Calculated properties

[HSE06 hybrid DFT] Gd₃RbNa₂S₆ in C2/m, #12: formation energy = -1.98 eV per atom
[DFT (PBEsol)] Li₂ZnGeTe₄ in I4̄, #82: formation energy = -0.47 eV per atom
[DFT (PBEsol)] MgPt2Si in I4/mmm: formation energy = -0.61 eV per atom
[DFT (PBEsol)] Mg₄Pd₃AuAl₂ in C2, #5: formation energy = -0.61 eV per atom
[DFT-LDA] YGaTe₂ in Amm2, #38: formation energy = -1.03 eV per atom
[DFT (PBEsol)] MgYNi2P2 in P-3m1: formation energy = -0.96 eV per atom
[PET-OMAD-S (machine-learned potential)] In6GaAlP8 in R3m: formation energy = -0.25 eV per atom
[rSCAN] Ni₂Au in I4/mmm, #139 (remark: doubtful: it includes the strain energy of another functional's geometry): formation energy = 0.12 eV per atom
[r2SCAN+D3(BJ)] Na₂ThBr₆ in P3̄1m, #162: formation energy = -2.09 eV per atom
[DFT (PBEsol)] AgZn₂I₅ in P1, #1 (remark: doubtful: it relaxed to a cell whose proportions differ from the given one's by over 8%): formation energy = -0.62 eV per atom
[optB88-vdW] ordered In₀.₂₅Al₀.₇₅As₀.₅Sb₀.₅ in R3m, #160: formation energy = -0.31 eV per atom
[PET-MAD-S 1.6 (machine-learned potential)] TiTaNb₂Mo₄ in R3̄m, #166: formation energy = -0.12 eV per atom